First-principles data

Task: estimate the r²SCAN result for an ordered alloy with Si substituting for 1 of 8 Ga atoms in GaAs (gallium monoarsenide) (space group F-43m, #216) (Ga7SiAs8 (F-43m), uncharged cell, pure shear stress on (111) along [11-2], other stresses zero).
Answer: Ga-As bond length (most elongated bond of this type) under a shear strain of 17.5% 2.482 Å, Ga-As bond length (most elongated bond of this type) under a shear strain of 21% 2.496 Å, Ga-As bond length (most elongated bond of this type) under a shear strain of 24.5% 2.513 Å, Ga-As bond length (most elongated bond of this type) under a shear strain of 28% 2.534 Å, Ga-As bond length (most elongated bond of this type) under a shear strain of 31.5% 2.560 Å and Ga-As bond length (most elongated bond of this type) under a shear strain of 35% 2.589 Å